amorphous InGaZnO4, O atom (bonded to 2 In and 2 Zn; 3.69 Å from the defect) at an O vacancy (charge 0; the missing O was bonded to 3 In and 1 Zn; nearest metals Zn at 1.6 Å, In at 2.0 Å, In at 2.3 Å, In at 2.5 Å and Zn at 3.0 Å) by r2SCAN (remark: such values missed their lab check; a learned potential made the glass) -> quadrupole coupling C_Q of ¹⁷O -3.09 MHz, field-gradient asymmetry η 0.61